First-principles data

Q: What does r2SCAN give for a Ga atom (bonded to 4 O; 3.93 Å from the defect) at an O vacancy holding one H (charge -1; as H on metal; the missing O was bonded to 1 Ga and 2 Zn; nearest metals Ga at 1.8 Å, Zn at 2.3 Å, Zn at 2.7 Å, In at 3.1 Å and Ga at 3.8 Å) in amorphous InGaZnO4 of low density (4.75 g/cm³) (remark: such values missed their lab check; a learned potential made the glass; metals trap two of the electrons, and in HSE06 such forms are almost never as stable as charge +1)?
A: The quadrupole coupling C_Q of ⁷¹Ga is -8.9 MHz and the field-gradient asymmetry η is 0.85.

Q: What does HSE06 (relaxed in HSE06) give for N_O in amorphous Ga-Zn oxide (Ga:Zn = 5:1) (at an O site originally bonded to Ga at 1.84 Å, Ga at 1.92 Å, Ga at 1.96 Å) (remark: a learned potential made the glass; not checked against measurements, and a related check on crystals missed; one site in one model)?
A: The transition level below conduction band (+1/0) is 1.89 eV, the transition level below conduction band (0/-1) is 1.34 eV, the transition level above valence band (+1/-1) is 2.05 eV, the transition level above valence band (+1/0) is 1.77 eV and the transition level above valence band (0/-1) is 2.32 eV.